Computed values

low-density a-InGaZnO<sub>4</sub> model with ρ = 5.53 g·cm⁻³, O atom (bonded to 1 In and 2 Ga; 3.48 Å from the defect) at an O vacancy (charge 0; the missing O was bonded to 1 In, 1 Ga and 1 Zn; nearest metals Ga at 1.6 Å, In at 1.8 Å, Zn at 1.9 Å, Zn at 3.1 Å and Zn at 3.1 Å) | r2SCAN (remark: such values missed their lab check; a learned potential made the glass; includes a lasting rearrangement of the glass) | C_Q(¹⁷O) 4.89 MHz | quadrupolar asymmetry parameter η<sub>Q</sub> 0.73